{"compound": "amorphous Zr2Al2O7", "system": "reaction Zr-O + HBr → Zr-Br + H-O of one molecule with one Zr-O bond, at one 2.19 Å bond picked as typical, with the attacked Zr bonded to 7 O, and the leaving O to 1 Al and 3 Zr at angles of 101°, 105° and 114° to the bond", "method": "r2SCAN on r2SCAN+rVV10 geometries", "remark": "the same calculation in r2SCAN+rVV10 missed its lab check on reaction energies; a learned potential made the glass; other bonds change too; the search is unsure in glasses with a metal; the attacked bond doesn't fully break", "energy change on reaction, starting from the free gas and the gas-free glass (negative when favoured) [eV]": 3.81}
{"compound": "otherwise H-covered Ge(001) with a (2×1) reconstruction", "system": "reaction SiH2CH3* + H* → SiH2* + CH4(g) (elimination from an adsorbed fragment; the group's CH3 leaves with the other site's H) at the two atoms of one dimer (Ge-SiH2CH3 and Ge-H), surface cell area 2.56 nm²", "method": "rev-vdW-DF2//r2SCAN+rVV10", "remark": "not checked against measurements; the path's product lies well above the lowest", "net reaction energy to the desorbed, separated products [eV]": 1.30, "reaction energy with products still adsorbed [eV]": 1.20, "E_des of the gaseous product [eV]": 0.10}
{"compound": "reaction AlH(Me-amd)* → Al(Me-amd)* + H* on Al-terminated NiAl(100)", "system": "Me-amd: N,N'-dimethylacetamidinate", "method": "rev-vdW-DF2", "remark": "this method puts whole depositions too far uphill", "ΔE of reaction with adsorbates at infinite separation [eV]": -0.11}
{"compound": "amorphous Nb2O5 network", "system": "reaction Nb-O + H2 → Nb-H + H-O of one molecule with one Nb-O bond, single site chosen for a low-energy TS and product: bond length 1.88 Å, Nb under attack bound to 5 O, departing O bound to 2 Nb with a bond angle of 99°", "method": "r2SCAN+rVV10", "remark": "this method missed its lab check on reaction energies; a learned potential made the glass; other bonds change too; the search is unsure in glasses with a metal; reducing the cations instead may be far more favourable; the attacked bond doesn't fully break", "energy change on reaction, starting from the free gas and the gas-free glass (negative when favoured) [eV]": -0.36}
{"compound": "COOH* → CO* + OH* on D0₂₃ ZrAl3(110) (Al-terminated)", "method": "r2SCAN+rVV10//rev-vdW-DF2", "remark": "not checked against measurements", "ΔE of reaction with adsorbates at infinite separation [eV]": -0.79}
{"compound": "otherwise H-covered 2×1 surface of 3C-SiC(001)", "system": "reaction SiH3* → SiH2* + H* (decomposition of an adsorbed fragment; the group's H moves to a surface Si atom that is bonded to its site) at the two atoms of one dimer (Si-SiH3 and bare Si), surface cell area 1.52 nm²", "method": "ωB97M-V//r2SCAN+rVV10", "remark": "not checked against measurements", "reaction energy [eV]": 0.03}
{"compound": "the reaction CH2CHNH2* → CHCHNH2* + H* on Co/Si-terminated CoSi2(110)", "method": "optB88-vdW//rev-vdW-DF2", "remark": "not checked against measurements", "ΔE of reaction with adsorbates at infinite separation [eV]": 0.19}
{"compound": "GaF3(01-12) (5-fold-coordinated site)", "system": "ligand transfer F* + AlCl(CH3)2 → Cl* + AlF(CH3)2, which hands Cl to a top Ga atom (originally bonded to 5 F; already with 1 Cl in place of as many F), surface unit cell of 2.01 nm²", "method": "HSE06-D3(BJ)//r2SCAN+rVV10", "remark": "not checked against measurements; other bonds change too; the ligand ends on another atom", "ΔE (separated reactants → separated products) [eV]": -0.68}
{"compound": "phosphosilicate glass with one P to eight Si (modelled as Si32P4O74)", "system": "reaction P=O + HCl → P(Cl)-OH of one molecule with one P=O bond, lowest found in a search over such bonds", "method": "r2SCAN+rVV10", "remark": "this method missed its lab check on reaction energies; the glass is a bond-switching model", "energy change on reaction, starting from the free gas and the gas-free glass (negative when favoured) [eV]": 0.63}
{"compound": "dissociation step Mo(PF3)2(ad) → Mo(PF3)(ad) + PF3(ad) on β-Mo2N(001) with mixed Mo/N termination", "method": "optB88-vdW//rev-vdW-DF2", "remark": "this method puts whole depositions too far uphill", "ΔE of reaction with adsorbates at infinite separation [eV]": 0.45}
{"compound": "elementary step Al(N(CH3)2)Cl* → N(CH3)2* + AlCl* over RuAl(110) (Al/Ru-terminated)", "method": "rev-vdW-DF2", "remark": "this method puts whole depositions too far uphill", "ΔE of reaction with adsorbates at infinite separation [eV]": 0.28}
{"compound": "loss of one H atom from adsorbed CHCHCCHO to the Rh(100) surface, leaving CHCHCCO* and H*", "method": "r2SCAN+rVV10//rev-vdW-DF2", "remark": "not checked against measurements", "ΔE of reaction with adsorbates at infinite separation [eV]": 0.26}
{"compound": "loss of one Cl atom from adsorbed SiCl4 to the Ni(111) surface, leaving SiCl3* and Cl*", "method": "r2SCAN+rVV10//rev-vdW-DF2", "remark": "not checked against measurements", "ΔE of reaction with adsorbates at infinite separation [eV]": -1.86}
{"compound": "reaction Ti(NH2)Cp2* + H* → Ti(NH2)(Cp)* + CpH* on N/Ti-terminated TiN(100)", "method": "r2SCAN+rVV10//rev-vdW-DF2", "remark": "this method puts whole depositions too far uphill", "ΔE of reaction with adsorbates at infinite separation [eV]": 0.51}
{"compound": "reaction Hf(CH3)Cp2* → Hf(CH3)(Cp)* + (Cp)* on Si-terminated HfSi(210) (axes b < c < a)", "method": "RPBE//rev-vdW-DF2", "remark": "this method puts whole depositions too far uphill", "ΔE of reaction with adsorbates at infinite separation [eV]": -0.83}
{"compound": "ScF3(100) at its fivefold site", "system": "ligand transfer F* + Sn(acac)2 → acac* + SnF(acac), which hands acac to a top Sc atom (originally bonded to 5 F), 1.62 nm² cell", "method": "RPBE//r2SCAN+rVV10", "remark": "not checked against measurements; the product has a lower form", "ΔE (separated reactants → separated products) [eV]": 0.95, "desorption energy (E_des) of the gas-phase product [eV]": 0.95}